Simulation summary

With PW6B95-D3(BJ)//ωB97X-D3(BJ), we obtain for the reactant complex of the gas-phase insertion SiH(N(CH3)2)3 + SiH2 → CH3N(CH3)Si(N(CH3)2)(SiH3)N(CH3)CH3 (singlet) (remark: not checked against measurements) a 298 K enthalpy referenced to the isolated reactants of -124.6 kJ mol⁻¹.
With r2SCAN-D4//ωB97X-D3(BJ), we obtain for the precursor complex for gas-phase conversion of Al(CH3)3 and Si(NH2)(OSiH3)3 into Al(CH3)2(NH2) and Si(CH3)(OSiH3)3 (singlet; second reactant: a molecular model of an amino group on oxide; surface modeled: silicon oxynitride) (remark: not checked against measurements) a 298 K enthalpy referenced to the isolated reactants of -90.1 kJ mol⁻¹.
Calculations on the reactant complex of the gas-phase abstraction Ru(CH2CHCHCH2)(PhEt) + CH3 → Ru(cyclo[C(CHCH3)CHCHCHCHCH])(CH2CHCHCH2) + CH4 (doublet; PhEt: ethylbenzene) with PBE0-D3(BJ)//ωB97X-D3(BJ) (remark: not checked against measurements) yield a 298 K enthalpy referenced to the isolated reactants of -8.1 kJ mol⁻¹.
With ωB97M-V//ωB97X-D3(BJ), we obtain for the product complex of the gas-phase silylation Cu(dmap)2 + SiH4 → Cu(SiH3)(dmap) + Hdmap (doublet; Hdmap: 1-dimethylamino-2-propanol, dmap: 1-dimethylamino-2-propoxide) (remark: not checked against measurements) a 298 K enthalpy referenced to the isolated reactants of 18.8 kJ mol⁻¹.
With PW6B95-D3(BJ)//ωB97X-D3(BJ) (ωB97X-V for some structures), we obtain for the reactant complex for gas-phase oxidative addition of HCl to Ru(C6H6) to give RuH(C6H6)Cl (spin triplet) (remark: not checked against measurements) a 298 K enthalpy referenced to the isolated reactants of -41.7 kJ mol⁻¹.
With PW6B95-D3(BJ)//ωB97X-D3(BJ), we obtain for an intermediate of the gas-phase reaction CoCp(CO)2 + Si(CH3)(OSiH3)3 → Co(CH3)(CO)2 + Si(OSiH3)3(cyclo[CHCHCHCHCH]) (singlet, whose only reacting bonds are the old Co-C and the new Co-C; second reactant: a molecular model of a methyl; surface modeled: a low-k organosilicate) (remark: not checked against measurements) a 298 K enthalpy referenced to the isolated reactants of 199.3 kJ mol⁻¹.
With ωB97M-V//ωB97X-D3(BJ), we obtain for the reactant complex of the gas-phase abstraction Ru(cymene)(chd) + H → Ru(cyclo[C(C(CH3)2)CHCHC(CH3)CHCH])(chd) + H2 (doublet; chd: 1,3-cyclohexadiene, cymene: p-cymene) (remark: not checked against measurements) a 298 K enthalpy referenced to the isolated reactants of -80.3 kJ mol⁻¹.
With PW6B95-D3(BJ)//ωB97X-D3(BJ), we obtain for the gas-phase AlH(CH3)2 + Si2Cl6 silylation product complex before separation into AlH(SiCl3)(CH3) and SiCl3CH3 (total electron spin 0) (remark: not checked against measurements) a 298 K enthalpy referenced to the isolated reactants of -81.4 kJ mol⁻¹.
Calculations on an intermediate of the gas-phase ligand exchange Al(CH3CH(CH3)O)(CH3)2 + BH3 → AlH(CH3CH(CH3)O)(CH3) + BH2CH3 (spin singlet, original and newly formed bonds coexisting) with ωB97M-V//ωB97X-D3(BJ) (remark: not checked against measurements) yield a 298 K enthalpy referenced to the isolated reactants of -122.4 kJ mol⁻¹.
With PW6B95-D3(BJ)//ωB97X-D3(BJ), we obtain for the product complex of the gas-phase silylation CoCp(CO)2 + SiH4 → Co(SiH3)(CO)2 + CpH (total electron spin 0) (remark: not checked against measurements) a 298 K enthalpy referenced to the isolated reactants of 24.4 kJ mol⁻¹.
Calculations on the reactant-side complex on the gas-phase abstraction pathway from Ga(CH3)3 + H to Ga(CH2)(CH3)2 + H2 (doublet state) with PW6B95-D3(BJ)//ωB97X-D3(BJ) (remark: not checked against measurements) yield a 298 K enthalpy referenced to the isolated reactants of -38.9 kJ mol⁻¹.
With ωB97M-V//ωB97X-D3(BJ), we obtain for the pre-reactive complex of the abstraction AlH(CH3)2 + OH → Al(CH3)2 + H2O in the gas phase (doublet state) (remark: not checked against measurements) a 298 K enthalpy referenced to the isolated reactants of -218.5 kJ mol⁻¹.
With r2SCAN-D4//ωB97X-D3(BJ), we obtain for the product complex of the gas-phase silylation Nb((CH3)3CN)(N(CH3)2)3 + Si2H6 → Nb((CH3)3CN)(N(CH3)2)2(SiH3) + SiH3N(CH3)2 (total electron spin 0) (remark: not checked against measurements) a 298 K enthalpy referenced to the isolated reactants of 6.8 kJ mol⁻¹.
With r2SCAN-D4//ωB97X-D3(BJ), we obtain for the reactant complex of the gas-phase oxidative addition Ru(chd)(CO)2 + H2O → RuH(chd)(OH)(CO)2 (singlet; chd: 1,3-cyclohexadiene) (remark: not checked against measurements) a 298 K enthalpy referenced to the isolated reactants of -54.0 kJ mol⁻¹.
With PW6B95-D3(BJ)//ωB97X-D3(BJ), we obtain for the reactant-side complex on the gas-phase abstraction pathway from TaF5 + H to TaF4 + HF (doublet state) (remark: not checked against measurements; strong spin-orbit coupling is left out) a 298 K enthalpy referenced to the isolated reactants of 0.2 kJ mol⁻¹.
Calculations on the reactant complex of the gas-phase protolysis MoO2Br2 + CH3CH(CH3)OH → MoO2(CH3CH(CH3)O)Br + HBr (singlet) with PW6B95-D3(BJ)//ωB97X-D3(BJ) (remark: not checked against measurements) yield a 298 K enthalpy referenced to the isolated reactants of -47.3 kJ mol⁻¹.
Calculations on the reactant complex of the gas-phase ligand exchange Al(CH3)2Cl + AlCl3 → Al(CH3)Cl2 + Al(CH3)Cl2 (total electron spin 0) with PBE0-D3(BJ)//ωB97X-D3(BJ) (remark: not checked against measurements) yield a 298 K enthalpy referenced to the isolated reactants of -140.3 kJ mol⁻¹.
Calculations on the entrance-channel complex of HfI4(g) + Si(O)(OSiH3)2(g) → Hf(OSiI(OSiH3)2)I3(g) (singlet; second reactant: a molecular model of a silanone, which is an Si=O; surface modeled: silica) with PBE0-D3(BJ)//ωB97X-D3(BJ) (remark: not checked against measurements) yield a 298 K enthalpy referenced to the isolated reactants of -96.6 kJ mol⁻¹.
With PW6B95-D3(BJ)//ωB97X-D3(BJ), we obtain for the encounter complex in the gas-phase formation of Mo(OSiH3)(OH)F4 from MoOF4 and SiH3OH (singlet; second reactant: a molecular model of a lone silanol, in its smallest model; surface modeled: silica) (remark: not checked against measurements) a 298 K enthalpy referenced to the isolated reactants of -61.4 kJ mol⁻¹.
Calculations on the product complex of the gas-phase ligand exchange Ta((CH3)3CN)(N(CH3)2)3 + AlH3 → TaH((CH3)3CN)(N(CH3)2)2 + AlH2(N(CH3)2) (total electron spin 0) with r2SCAN-D4//ωB97X-D3(BJ) (remark: not checked against measurements) yield a 298 K enthalpy referenced to the isolated reactants of -181.7 kJ mol⁻¹.
With PW6B95-D3(BJ)//ωB97X-D3(BJ), we obtain for the product adduct in the gas-phase ligand-exchange reaction of NiCl2 with Al(CH3)3 to give Ni(CH3)Cl and Al(CH3)2Cl (spin triplet) (remark: not checked against measurements) a 298 K enthalpy referenced to the isolated reactants of -162.3 kJ mol⁻¹.
With PBE0-D3(BJ)//ωB97X-D3(BJ), we obtain for the pre-reaction complex of the gas-phase ligand exchange Si(OCH3)4 + BH3 → SiH(OCH3)3 + BH2OCH3 (total electron spin 0) (remark: not checked against measurements) a 298 K enthalpy referenced to the isolated reactants of -80.8 kJ mol⁻¹.
Calculations on the pre-reaction complex of the gas-phase ligand exchange WCl5 + SiH2I2 → WCl4I + SiH2ClI (doublet state) with PW6B95-D3(BJ)//ωB97X-D3(BJ) (remark: not checked against measurements; strong spin-orbit coupling is left out) yield a 298 K enthalpy referenced to the isolated reactants of -24.6 kJ mol⁻¹.
Calculations on an intermediate formed when TaF5 undergoes gas-phase ligand exchange with AlI3 to yield TaF4I and AlFI2 (spin singlet, original and newly formed bonds coexisting) with PW6B95-D3(BJ)//ωB97X-D3(BJ) (remark: not checked against measurements) yield a 298 K enthalpy referenced to the isolated reactants of -108.8 kJ mol⁻¹.
Calculations on the product complex of the gas-phase ligand exchange Rh(acac)(cod) + Zn(C2H5)2 → Rh(C2H5)(cod) + Zn(C2H5)(acac) (singlet; acac: acetylacetonate, cod: 1,5-cyclooctadiene) with PBE0-D3(BJ)//ωB97X-D3(BJ) (remark: not checked against measurements) yield a 298 K enthalpy referenced to the isolated reactants of -74.4 kJ mol⁻¹.
With ωB97M-V//ωB97X-D3(BJ), we obtain for the product complex of the gas-phase protolysis ScCp3 + HI → ScCp2I + CpH (total electron spin 0) (remark: not checked against measurements) a 298 K enthalpy referenced to the isolated reactants of -136.3 kJ mol⁻¹.
Calculations on the reactant complex of the gas-phase abstraction MoBr4 + SiH3 → MoBr3 + SiH3Br (quartet) with PBE0-D3(BJ)//ωB97X-D3(BJ) (remark: not checked against measurements) yield a 298 K enthalpy referenced to the isolated reactants of -71.3 kJ mol⁻¹.
With PW6B95-D3(BJ)//ωB97X-D3(BJ), we obtain for the reactant complex of the gas-phase reaction MoCp2 + Si(NH2)4 → MoH(NHSi(NH2)3)Cp2 (triplet; second reactant: a molecular model of an amino group; surface modeled: silicon nitride) (remark: not checked against measurements) a 298 K enthalpy referenced to the isolated reactants of -22.6 kJ mol⁻¹.
Calculations on the reactant complex (RC) of the protolysis TaF5(g) + HCOOH(g) → Ta(HCOO)F4(g) + HF(g) (total electron spin 0) with r2SCAN-D4//ωB97X-D3(BJ) (remark: not checked against measurements) yield a 298 K enthalpy referenced to the isolated reactants of -111.1 kJ mol⁻¹.
Calculations on the pre-reactive complex of the abstraction BBr3 + SiCl3 → BBr2 + SiBrCl3 in the gas phase (doublet state) with PW6B95-D3(BJ)//ωB97X-D3(BJ) (remark: not checked against measurements) yield a 298 K enthalpy referenced to the isolated reactants of -48.9 kJ mol⁻¹.
With PBE0-D3(BJ)//ωB97X-D3(BJ), we obtain for an intermediate of the gas-phase reaction Hf(CH3O)3Cp + cyclo[OSiH2OSiH2] → Hf(OSiH2OSiH2OCH3)(CH3O)2Cp (singlet, with both the old and the new bonds; second reactant: a molecular model of a siloxane ring of two Si; surface modeled: silica) (remark: not checked against measurements) a 298 K enthalpy referenced to the isolated reactants of -107.3 kJ mol⁻¹.
Calculations on the reactant complex of the gas-phase ligand exchange Si(CH3)3(N(CH3)2) + AlH3 → SiH(CH3)3 + AlH2(N(CH3)2) (total electron spin 0) with ωB97M-V//ωB97X-D3(BJ) (remark: not checked against measurements) yield a 298 K enthalpy referenced to the isolated reactants of -126.1 kJ mol⁻¹.